- Ba3Au2Zn2As4 (space group P-3m1), Co substituting for Au, 1 in 6: SOGGA (remark: doubtful: the moment doesn't fit the electron count, so bands are partly filled on this k-mesh) net spin moment of the cell 1.556 μB, largest spin moment on one atom 1.299 μB
- K2CsAt3 (space group P-3m1, no. 164), (11-20) slab, film 10.4 angstroms in thickness: LDA (remark: doubtful: it includes the strain energy of another functional's geometry) surface energy 0.20 J/m2
- 4H-SiC (space group P6_3mc, no. 186), point defect Ag_Si (site 1 of 2), 6.25% Ag substitution: PBEsol+D3(BJ) (remark: doubtful) net spin moment of the cell 1.002 μB
- intermetallic Ba3Sr2In4 (space group P-3m1, no. 164), (10-11) slab, film 18.4 angstroms in thickness: WC work function 1.22 eV
- SiSTe (space group P2_1/c, no. 14), sheet, 1-layer: PET-OMAD-S+D3(BJ) (machine-learned potential) formation energy -0.24 eV/atom
- intermetallic WRu5 (space group P-62m, no. 189), (10-10) slab, film 8.2 angstroms in thickness: r2SCAN+rVV10 density of states within about 0.2 eV of the Fermi level 1.209 states/eV per atom
- Fe8Al (space group I4/mmm), Pt substituting for Fe (next to 1 Al and 13 Fe), 1 in 24: r2SCAN substitution energy -0.82 eV
- ZnSiO3 (space group Ibam, no. 72), point defect Ga_Si, site fraction 1/12: AM05 (remark: doubtful: it includes the strain energy of another functional's geometry) substitution energy 5.23 eV
- Hf2S3Se (space group P2_1/m, no. 11), sheet, 2 monolayers: r2SCAN+rVV10 electron affinity 5.09 eV
- lanthanum gold sulfide (LaAuS2) (space group Pnnm, no. 58): HSE06 calculated widest gap near the Fermi level 2.380 eV, calculated gap between filled and empty levels 2.380 eV
- intermetallic Ti7CuAl6 (space group P2/m, no. 10), point defect Zr_Ti (site 2 of 4), site fraction 1/14: PBEsol density of states within about 0.4 eV of the Fermi level 0.910 states/eV per atom
- intermetallic CoAg3Ti2Al2 (space group C222, no. 21): MACE-MPA-0 (machine-learned potential) formation energy -0.04 eV/atom